First-principles data

* GeH₃Cl (monochlorogermane) (Cmc2₁, no. 36): PET-OMAD-S+D3(BJ) (machine-learned potential) (remark: without LO-TO splitting) maximum zone-center phonon frequency (no LO-TO splitting) 2116 cm⁻¹
* C9H5N (P-1): rVV10 (remark: without LO-TO splitting) maximum zone-center phonon frequency (no LO-TO splitting) 3129 cm⁻¹
* BaSrNiVO₆ (F4̄3m, no. 216): PET-OMat-S (machine-learned potential) (remark: without LO-TO splitting) maximum zone-center phonon frequency (no LO-TO splitting) 686 cm⁻¹
* SrPtSn₂Ge (I4mm, no. 107): HISS (remark: without LO-TO splitting) maximum zone-center phonon frequency (no LO-TO splitting) 230 cm⁻¹
* CsNaTa2O6 (Amm2): SevenNet-0 (machine-learned potential) (remark: without LO-TO splitting) maximum zone-center phonon frequency (no LO-TO splitting) 817 cm⁻¹
* Ba2SnO4 (Fddd): rigid-ion Morse (force field) (remark: without LO-TO splitting) maximum zone-center phonon frequency (no LO-TO splitting) 758 cm⁻¹
* Ba₂SrTi₃O₉ (Amm2, no. 38): MACE-MPA-0 (machine-learned potential) (remark: without LO-TO splitting) maximum zone-center phonon frequency (no LO-TO splitting) 791 cm⁻¹
* MgAu₂SnS₄ (P4̄2m, no. 111): SevenNet-l3i5 (machine-learned potential) (remark: without LO-TO splitting) maximum zone-center phonon frequency (no LO-TO splitting) 286 cm⁻¹
* CaLuCuS₃ (Cmcm, no. 63): MACE-MPA-0 (machine-learned potential) (remark: without LO-TO splitting) maximum zone-center phonon frequency (no LO-TO splitting) 298 cm⁻¹
* CuBSSe (Cc, no. 9): DFT (PBEsol) (remark: without LO-TO splitting) maximum zone-center phonon frequency (no LO-TO splitting) 639 cm⁻¹
* LaAu5 (P6/mmm): r2SCAN meta-GGA (remark: without LO-TO splitting) maximum zone-center phonon frequency (no LO-TO splitting) 188 cm⁻¹
* Cs3Na3Bi2 (P3m1): PET-OMAD-S (machine-learned potential) (remark: without LO-TO splitting) maximum zone-center phonon frequency (no LO-TO splitting) 150 cm⁻¹
* NbMnRuGa (F4̄3m, no. 216): r2SCAN+rVV10 (remark: doubtful; without LO-TO splitting) maximum zone-center phonon frequency (no LO-TO splitting) 235 cm⁻¹
* ordered SnPbSe₀.₅Te₁.₅ (Cmmm, no. 65): PET-OMAD-S (machine-learned potential) (remark: without LO-TO splitting) maximum zone-center phonon frequency (no LO-TO splitting) 117 cm⁻¹
* UCdO4 (R-3m), +4.5% biaxial strain in the (0001) plane, other dimensions held: r2SCAN meta-GGA (remark: without LO-TO splitting) maximum zone-center phonon frequency (no LO-TO splitting) 642 cm⁻¹
* LaAgBiF (P4/nmm, no. 129): PET-MAD-S 1.6 (machine-learned potential) (remark: without LO-TO splitting) maximum zone-center phonon frequency (no LO-TO splitting) 233 cm⁻¹